According to r2SCAN, LaYPdGa (Amm2, no. 38) has a ratio of absorption cross-section to particle volume for a small sphere suspended in water at wavelengths of 400 to 700 nm of 22 μm²/μm³ and a ratio of absorption cross-section to particle volume for a small sphere suspended in water at wavelengths of 700 to 1350 nm of 6.5 μm²/μm³. At the r2SCAN level, YPd2Zn10 (Fmmm, no. 69) shows a ratio of absorption cross-section to particle volume for a small sphere suspended in water at wavelengths of 400 to 700 nm of 19 μm²/μm³ and a ratio of absorption cross-section to particle volume for a small sphere suspended in water at wavelengths of 700 to 1350 nm of 2.9 μm²/μm³. At the r2SCAN level, La2AsO2 (I4/mmm, no. 139) shows a ratio of absorption cross-section to particle volume for a small sphere suspended in water at wavelengths of 400 to 700 nm of 2.2 μm²/μm³ and a ratio of absorption cross-section to particle volume for a small sphere suspended in water at wavelengths of 700 to 1350 nm of 29 μm²/μm³. At the r2SCAN level, BaGaAl (C2, no. 5) shows a ratio of absorption cross-section to particle volume for a small sphere suspended in water at wavelengths of 400 to 700 nm of 13 μm²/μm³ and a ratio of absorption cross-section to particle volume for a small sphere suspended in water at wavelengths of 700 to 1350 nm of 5.8 μm²/μm³. According to r2SCAN, Au4Si (C2221) has a ratio of absorption cross-section to particle volume for a small sphere suspended in water at wavelengths of 400 to 700 nm of 15 μm²/μm³ and a ratio of absorption cross-section to particle volume for a small sphere suspended in water at wavelengths of 700 to 1350 nm of 2.8 μm²/μm³. At the r2SCAN level, PdPt3Ag2 (P-3m1, no. 164) shows a ratio of absorption cross-section to particle volume for a small sphere suspended in water at wavelengths of 400 to 700 nm of 18 μm²/μm³ and a ratio of absorption cross-section to particle volume for a small sphere suspended in water at wavelengths of 700 to 1350 nm of 3.2 μm²/μm³. According to r2SCAN, Mg2IrAl (P63/mmc, no. 194) has a ratio of absorption cross-section to particle volume for a small sphere suspended in water at wavelengths of 400 to 700 nm of 17 μm²/μm³ and a ratio of absorption cross-section to particle volume for a small sphere suspended in water at wavelengths of 700 to 1350 nm of 9.9 μm²/μm³. According to r2SCAN, Sc2NiRhAl4 (Amm2, no. 38) has a ratio of absorption cross-section to particle volume for a small sphere suspended in water at wavelengths of 400 to 700 nm of 18 μm²/μm³ and a ratio of absorption cross-section to particle volume for a small sphere suspended in water at wavelengths of 700 to 1350 nm of 5.5 μm²/μm³. According to r2SCAN, CaMg9Zn2 (I41/amd, no. 141) has a ratio of absorption cross-section to particle volume for a small sphere suspended in water at wavelengths of 400 to 700 nm of 8.8 μm²/μm³ and a ratio of absorption cross-section to particle volume for a small sphere suspended in water at wavelengths of 700 to 1350 nm of 2.1 μm²/μm³. According to r2SCAN, CaNi2Zn9 (I41/amd) has a ratio of absorption cross-section to particle volume for a small sphere suspended in water at wavelengths of 400 to 700 nm of 15 μm²/μm³ and a ratio of absorption cross-section to particle volume for a small sphere suspended in water at wavelengths of 700 to 1350 nm of 4.0 μm²/μm³. According to r2SCAN, LaMg4Al2 (Cmmm) has a ratio of absorption cross-section to particle volume for a small sphere suspended in water at wavelengths of 400 to 700 nm of 12 μm²/μm³ and a ratio of absorption cross-section to particle volume for a small sphere suspended in water at wavelengths of 700 to 1350 nm of 4.0 μm²/μm³. At the r2SCAN level, Mg3Ga7 (C2/m, no. 12) shows a ratio of absorption cross-section to particle volume for a small sphere suspended in water at wavelengths of 400 to 700 nm of 4.1 μm²/μm³ and a ratio of absorption cross-section to particle volume for a small sphere suspended in water at wavelengths of 700 to 1350 nm of 1.0 μm²/μm³. According to r2SCAN, Sc2CO (C2/c, no. 15) has a ratio of absorption cross-section to particle volume for a small sphere suspended in water at wavelengths of 400 to 700 nm of 13 μm²/μm³ and a ratio of absorption cross-section to particle volume for a small sphere suspended in water at wavelengths of 700 to 1350 nm of 5.2 μm²/μm³. According to r2SCAN, Ca5In2 (R-3m, no. 166) has a ratio of absorption cross-section to particle volume for a small sphere suspended in water at wavelengths of 400 to 700 nm of 27 μm²/μm³ and a ratio of absorption cross-section to particle volume for a small sphere suspended in water at wavelengths of 700 to 1350 nm of 5.5 μm²/μm³. At the r2SCAN level, TaVMo14 (Cmmm, no. 65) shows a ratio of absorption cross-section to particle volume for a small sphere suspended in water at wavelengths of 400 to 700 nm of 9.4 μm²/μm³ and a ratio of absorption cross-section to particle volume for a small sphere suspended in water at wavelengths of 700 to 1350 nm of 4.0 μm²/μm³. According to r2SCAN, RaAgO2 (P4/mmm, no. 123) has a ratio of absorption cross-section to particle volume for a small sphere suspended in water at wavelengths of 400 to 700 nm of 23 μm²/μm³ and a ratio of absorption cross-section to particle volume for a small sphere suspended in water at wavelengths of 700 to 1350 nm of 18 μm²/μm³. At the r2SCAN level, HfPdZnIn (F-43m, no. 216) shows a ratio of absorption cross-section to particle volume for a small sphere suspended in water at wavelengths of 400 to 700 nm of 16 μm²/μm³ and a ratio of absorption cross-section to particle volume for a small sphere suspended in water at wavelengths of 700 to 1350 nm of 5.0 μm²/μm³. At the r2SCAN level, ScV4Mn5 (P4/mmm, no. 123) shows a ratio of absorption cross-section to particle volume for a small sphere suspended in water at wavelengths of 400 to 700 nm of 12 μm²/μm³ and a ratio of absorption cross-section to particle volume for a small sphere suspended in water at wavelengths of 700 to 1350 nm of 6.5 μm²/μm³. According to r2SCAN, BaCu6As2 (P4/mmm) has a ratio of absorption cross-section to particle volume for a small sphere suspended in water at wavelengths of 400 to 700 nm of 21 μm²/μm³ and a ratio of absorption cross-section to particle volume for a small sphere suspended in water at wavelengths of 700 to 1350 nm of 8.9 μm²/μm³. At the r²SCAN+rVV10 level, BaAg3Sb2 (P-3m1, no. 164) shows a ratio of absorption cross-section to particle volume for a small sphere suspended in water at wavelengths of 400 to 700 nm of 12 μm²/μm³ and a ratio of absorption cross-section to particle volume for a small sphere suspended in water at wavelengths of 700 to 1350 nm of 11 μm²/μm³. At the r2SCAN level, Ca2Zn2Al (C2/m, no. 12) shows a ratio of absorption cross-section to particle volume for a small sphere suspended in water at wavelengths of 400 to 700 nm of 25 μm²/μm³ and a ratio of absorption cross-section to particle volume for a small sphere suspended in water at wavelengths of 700 to 1350 nm of 5.0 μm²/μm³. At the r2SCAN level, NaAu4Ga2 (P21/c, no. 14) shows a ratio of absorption cross-section to particle volume for a small sphere suspended in water at wavelengths of 400 to 700 nm of 16 μm²/μm³ and a ratio of absorption cross-section to particle volume for a small sphere suspended in water at wavelengths of 700 to 1350 nm of 3.5 μm²/μm³. According to r²SCAN+rVV10, BaRuGe (P4/nmm) has a ratio of absorption cross-section to particle volume for a small sphere suspended in water at wavelengths of 400 to 700 nm of 16 μm²/μm³ and a ratio of absorption cross-section to particle volume for a small sphere suspended in water at wavelengths of 700 to 1350 nm of 6.5 μm²/μm³. At the r2SCAN level, HfRhPdZn (I-4m2, no. 119) shows a ratio of absorption cross-section to particle volume for a small sphere suspended in water at wavelengths of 400 to 700 nm of 15 μm²/μm³ and a ratio of absorption cross-section to particle volume for a small sphere suspended in water at wavelengths of 700 to 1350 nm of 4.3 μm²/μm³.